1. hydroxylated α-cristobalite SiO2(101) (single silanols, 4.9 OH/nm²), band of the O-H stretch of hydrogen-bonded OH bonded to Si (one mode per cell) at the reacting site after the step O-H* + Hf(MeCp)2Me(OMe) → O-Hf(MeCp)Me(OMe)* + MeCpH, in-plane cell area of 1.6 nm²: DFT-PBEsol (remark: not checked against measurements; the product may have lower forms; rough, from few k-points) in-plane infrared intensity Ix + Iy per cell 1600 km/mol